{"formula": "CoFePd4", "sg": "P2_1/m", "xc": "PET-OMat-S (machine-learned potential)", "frequency of the lowest Γ-point optical mode (negative values denote imaginary frequencies) [cm-1]": 50.59}
{"formula": "HgZn2S2Se", "sg": "P3m1", "xc": "DFT (LDA)", "frequency of the lowest Γ-point optical mode (negative values denote imaginary frequencies) [cm-1]": 26.48}
{"formula": "Fe3Ir4V", "sg": "I4/mmm", "xc": "PET-OMat-S (machine-learned potential)", "remark": "not the ground state; doubtful: it relaxed to a cell whose proportions differ from the given one's by over 8%", "frequency of the lowest Γ-point optical mode (negative values denote imaginary frequencies) [cm-1]": 87.84}
{"formula": "AsRh4Zn3", "sg": "I4/mmm", "xc": "DFT-PBEsol", "frequency of the lowest Γ-point optical mode (negative values denote imaginary frequencies) [cm-1]": 102.7}
{"formula": "Al8Mo", "sg": "I4/mmm", "xc": "PET-OMat-S (machine-learned potential)", "frequency of the lowest Γ-point optical mode (negative values denote imaginary frequencies) [cm-1]": 106.3}
{"formula": "MgNi4Ti3", "sg": "R-3m", "xc": "DFT-PBEsol", "frequency of the lowest Γ-point optical mode (negative values denote imaginary frequencies) [cm-1]": 85.47}
{"formula": "ZrTiO4", "sg": "I41md", "case": "at 9 GPa", "xc": "DFT-PBEsol", "frequency of the lowest Γ-point optical mode (negative values denote imaginary frequencies) [cm-1]": 43.70, "orientationally averaged electronic relative permittivity εr,∞": 6.391, "directionally averaged long-wavelength refractive index": 2.528, "double refraction (ne − no)": 0.147, "experiment": "ZrTiO4 (Pbcn): refractive index = 2.2 (film, at 500 nm)"}
{"formula": "ScSeTe", "sg": "P-1", "xc": "SevenNet-l3i5 (machine-learned potential)", "frequency of the lowest Γ-point optical mode (negative values denote imaginary frequencies) [cm-1]": 59.36}
{"formula": "AgAlGeSe4", "sg": "I-4", "xc": "DFT-PBEsol", "frequency of the lowest Γ-point optical mode (negative values denote imaginary frequencies) [cm-1]": 51.10, "orientationally averaged electronic relative permittivity εr,∞": 8.817, "directionally averaged long-wavelength refractive index": 2.969}
{"formula": "As4In7Sb3", "sg": "R3", "xc": "DFT-PBEsol", "frequency of the lowest Γ-point optical mode (negative values denote imaginary frequencies) [cm-1]": 45.32}
{"formula": "2H-copper(I) gallium oxide", "sg": "P6_3/mmc", "xc": "MACE-MPA-0 (machine-learned potential)", "frequency of the lowest Γ-point optical mode (negative values denote imaginary frequencies) [cm-1]": 46.88}
{"formula": "LuIrAl", "sg": "P-62m", "xc": "DFT (r2SCAN)", "frequency of the lowest Γ-point optical mode (negative values denote imaginary frequencies) [cm-1]": 76.91}
{"formula": "AlBaGe", "sg": "P-6m2", "xc": "PET-OMAD-S (machine-learned potential)", "frequency of the lowest Γ-point optical mode (negative values denote imaginary frequencies) [cm-1]": 43.46}
{"formula": "As2CoZr2", "sg": "P6_3/mmc", "xc": "hybrid DFT (HSE06)", "frequency of the lowest Γ-point optical mode (negative values denote imaginary frequencies) [cm-1]": 91.94}
{"formula": "CoNi12Pt3", "sg": "P4/mmm", "xc": "EAM (force field)", "frequency of the lowest Γ-point optical mode (negative values denote imaginary frequencies) [cm-1]": 62.78}
{"formula": "tristrontium diarsenide (Sr3As2)", "sg": "Fdd2", "xc": "DFT (r2SCAN)", "frequency of the lowest Γ-point optical mode (negative values denote imaginary frequencies) [cm-1]": 62.16}
{"formula": "SrGaSiH", "sg": "P3m1", "case": "-1.2% biaxial strain in the (10-10) plane", "xc": "SOGGA", "frequency of the lowest Γ-point optical mode (negative values denote imaginary frequencies) [cm-1]": 140.0}
{"formula": "Co2GaMn4Si", "sg": "P-4m2", "xc": "PET-OMat-S (machine-learned potential)", "frequency of the lowest Γ-point optical mode (negative values denote imaginary frequencies) [cm-1]": 147.6}
{"formula": "Ga2Ni2Sr", "sg": "P4/nmm", "xc": "MACE-MPA-0 (machine-learned potential)", "frequency of the lowest Γ-point optical mode (negative values denote imaginary frequencies) [cm-1]": 51.38}
{"formula": "Sb2Ta3", "sg": "R-3m", "xc": "MACE-MPA-0 (machine-learned potential)", "frequency of the lowest Γ-point optical mode (negative values denote imaginary frequencies) [cm-1]": 31.79}
{"formula": "CdPb4Se5", "sg": "I4/mmm", "xc": "MACE-MPA-0 (machine-learned potential)", "frequency of the lowest Γ-point optical mode (negative values denote imaginary frequencies) [cm-1]": -53.38}
{"formula": "Cd3Hg2S4Te", "sg": "Imm2", "xc": "Stillinger-Weber (force field)", "frequency of the lowest Γ-point optical mode (negative values denote imaginary frequencies) [cm-1]": 44.27}
{"formula": "Al2Ru5Ti3", "sg": "P4/mmm", "xc": "SevenNet-0 (machine-learned potential)", "frequency of the lowest Γ-point optical mode (negative values denote imaginary frequencies) [cm-1]": 57.83}
{"formula": "MgMnSi", "sg": "P4/nmm", "xc": "DFT (r2SCAN)", "remark": "doubtful", "frequency of the lowest Γ-point optical mode (negative values denote imaginary frequencies) [cm-1]": 183.0}